CdTe (space group F-43m), in shear on (001) along [110], other stresses relaxed / r²SCAN / ε<sub>⊥</sub> (normal to the slip plane) at shear strain γ = 1.4%: 0.0 % / ε<sub>⊥</sub> (normal to the slip plane) at shear strain γ = 3.5%: 0.1 % / ε<sub>⊥</sub> (normal to the slip plane) at shear strain γ = 7%: 0.5 % / ε<sub>⊥</sub> (normal to the slip plane) at shear strain γ = 10.5%: 1.1 % / ε<sub>⊥</sub> (normal to the slip plane) at shear strain γ = 14%: 1.8 % / ε<sub>⊥</sub> (normal to the slip plane) at shear strain γ = 17.5%: 2.6 %